First-principles data

The (211) surface of Ti3Si2 in P4/mbm was studied in RPBE, where its RPBE adsorption energy of H equals -1.113 eV.

Within r2SCAN+rVV10, BaZn₂ in Imma is found to have an enthalpy of formation of -0.20 eV per atom.

ZrTiZnN(0001) in P6₃mc (slab: large) was studied in r2SCAN, where its adsorption energy E_ads of H at the r2SCAN level equals -1.48 eV, its DFT-r2SCAN OH adsorption energy equals -2.822 eV and its atomic hydrogen adsorption energy minus OH adsorption energy from the r²SCAN meta-GGA equals 1.34 eV.

Within r2SCAN, Mo2Co3Si in P63/mmc (remark: the magnetic order is undecided) is found to have a net spin moment of 0.11 μB/atom.

mitrofanovite Pt₃Te₄(0001) was studied in rev-vdW-DF2, where its surface energy per unit area equals 0.33 J/m2.

PrMg4Pd2 in P42/mnm was studied in r2SCAN, where its density equals 5.08 g/cc, its energy relative to competing phases equals 17 meV atom⁻¹ and its density of states at the Fermi level equals 0.51 per eV per atom.

Within r2SCAN+rVV10, ZrTi₂(112̄2) in P6/mmm is found to have a surface energy per unit area of 2.21 J/m2.

NpPt₂In₇ in I4/mmm was studied in r2SCAN, where its density equals 10.27 g/cc, its energy relative to competing phases equals -19 meV atom⁻¹, its cohesive energy E_c equals 3.80 eV per atom and its density of states at the Fermi level equals 0.31 per eV per atom.